First-principles data

Q: What does r2SCAN+D3(BJ)-ATM give for a Sr dopant on a Nb site in A15 Nb3Pt (1 out of 24)?
A: The density of states within about 0.4 eV of the Fermi level is 0.911 states/eV per atom.